Computed values

Compound & Space group & Method & Result \\
\hline
cubic intermetallic YRu$_{2}$Zn$_{20}$ & Fd$\bar{3}$m, cubic & DFT-r2SCAN & states at the Fermi level per eV per atom of its element (Y 4d) 0.69; states at the Fermi level per eV per atom of its element (Ru 4d) 0.60; states at the Fermi level per eV per atom of its element (Zn 3d) 0.008 \\
Sr3O2F & Cmcm & DFT-r2SCAN & states at the Fermi level per eV per atom of its element (Sr 4d) 0.15; states at the Fermi level per eV per atom of its element (O 2p) 0.022; states at the Fermi level per eV per atom of its element (F 2p) 0.011 \\
tetragonal intermetallic Ba$_{4}$Sr$_{3}$Zn & P4/mmm, tetragonal & DFT-r2SCAN & states at the Fermi level per eV per atom of its element (Ba 5d) 0.77; states at the Fermi level per eV per atom of its element (Sr 4d) 0.49; states at the Fermi level per eV per atom of its element (Zn 3d) 0.005 \\
orthorhombic intermetallic FePd$_{5}$Al$_{2}$ & Pbam, orthorhombic & DFT-r2SCAN & states at the Fermi level per eV per atom of its element (Fe 3d) 0.85; states at the Fermi level per eV per atom of its element (Pd 4d) 0.18; states at the Fermi level per eV per atom of its element (Al 3p) 0.22 \\
orthorhombic intermetallic Zr$_{2}$Co$_{3}$Ga$_{5}$ & Ibam, orthorhombic & DFT-r2SCAN & states at the Fermi level per eV per atom of its element (Zr 4d) 0.53; states at the Fermi level per eV per atom of its element (Co 3d) 0.42; states at the Fermi level per eV per atom of its element (Ga 4s) 0.011; states at the Fermi level per eV per atom of its element (Ga 4p) 0.12 \\
hexagonal Nb$_{4}$AgGaC$_{2}$ (niobium silver gallium carbide) & P$\bar{6}$m2, hexagonal & DFT-r2SCAN & states at the Fermi level per eV per atom of its element (Nb 4d) 0.71; states at the Fermi level per eV per atom of its element (Ag 4d) 0.14; states at the Fermi level per eV per atom of its element (Ga 4s) 0.006; states at the Fermi level per eV per atom of its element (Ga 4p) 0.099; states at the Fermi level per eV per atom of its element (C 2p) 0.066 \\
orthorhombic Y$_{2}$GaS (yttrium gallium sulfide) & Cmcm, orthorhombic & DFT-r2SCAN & states at the Fermi level per eV per atom of its element (Y 4d) 0.57; states at the Fermi level per eV per atom of its element (Ga 4s) 0.012; states at the Fermi level per eV per atom of its element (Ga 4p) 0.26; states at the Fermi level per eV per atom of its element (S 3p) 0.044 \\
monoclinic NiRuSi$_{2}$ (nickel ruthenium silicide) & P2$_{1}$, monoclinic & DFT-r2SCAN & states at the Fermi level per eV per atom of its element (Ni 3d) 0.14; states at the Fermi level per eV per atom of its element (Ru 4d) 0.14; states at the Fermi level per eV per atom of its element (Si 3p) 0.051 \\
tetragonal intermetallic NbPd$_{14}$Zn & P4/mmm, tetragonal & DFT-r2SCAN & states at the Fermi level per eV per atom of its element (Nb 4d) 0.72; states at the Fermi level per eV per atom of its element (Pd 4d) 0.80; states at the Fermi level per eV per atom of its element (Zn 3d) 0.011 \\
monoclinic Zr$_{8}$Co$_{2}$C (zirconium cobalt carbide) & C2/m, monoclinic & DFT-r2SCAN & states at the Fermi level per eV per atom of its element (Zr 4d) 0.93; states at the Fermi level per eV per atom of its element (Co 3d) 0.60; states at the Fermi level per eV per atom of its element (C 2p) 0.11 \\
Sr8Ga2O & C2/m & r2SCAN+rVV10 & states at the Fermi level per eV per atom of its element (Sr 4d) 0.45; states at the Fermi level per eV per atom of its element (Ga 4s) 0.015; states at the Fermi level per eV per atom of its element (Ga 4p) 0.42; states at the Fermi level per eV per atom of its element (O 2p) 0.036 \\
cubic Sr$_{6}$Bi$_{2}$ON & Fm$\bar{3}$m, cubic & r2SCAN+rVV10 & states at the Fermi level per eV per atom of its element (Sr 4d) 0.30; states at the Fermi level per eV per atom of its element (Bi 6s) 0.043; states at the Fermi level per eV per atom of its element (Bi 6p) 0.044; states at the Fermi level per eV per atom of its element (O 2p) 0.005; states at the Fermi level per eV per atom of its element (N 2p) 0.006 \\
AgPd5Se8 & F-43m & DFT-r2SCAN & states at the Fermi level per eV per atom of its element (Ag 4d) 0.089; states at the Fermi level per eV per atom of its element (Pd 4d) 0.43; states at the Fermi level per eV per atom of its element (Se 4p) 0.42 \\
rhombohedral intermetallic SrCaRhZn & R3m, rhombohedral & r2SCAN+rVV10 & states at the Fermi level per eV per atom of its element (Sr 4d) 0.77; states at the Fermi level per eV per atom of its element (Ca 3d) 0.47; states at the Fermi level per eV per atom of its element (Rh 4d) 0.56; states at the Fermi level per eV per atom of its element (Zn 3d) 0.018 \\
monoclinic EuTh$_{4}$As$_{5}$ (europium thorium arsenide) & C2/m, monoclinic & r2SCAN+rVV10 & states at the Fermi level per eV per atom of its element (Eu 5d) 0.27; states at the Fermi level per eV per atom of its element (Eu 4f) 0.66; states at the Fermi level per eV per atom of its element (Th 6d) 0.59; states at the Fermi level per eV per atom of its element (Th 5f) 0.29; states at the Fermi level per eV per atom of its element (As 4s) 0.003; states at the Fermi level per eV per atom of its element (As 4p) 0.087 \\
orthorhombic intermetallic Sc$_{2}$Ni$_{3}$Rh$_{3}$ & Pmmm, orthorhombic & DFT-r2SCAN & states at the Fermi level per eV per atom of its element (Sc 3d) 0.37; states at the Fermi level per eV per atom of its element (Ni 3d) 0.69; states at the Fermi level per eV per atom of its element (Rh 4d) 0.76 \\